First-principles data

MgO(100)/SrS₂(112) by r2SCAN+rVV10 => ideal work of separation (W_sep) 0.658 J/m2, shortest nearest-neighbour distance across the interface 2.54 Å, interfacial dipole shift -0.581 eV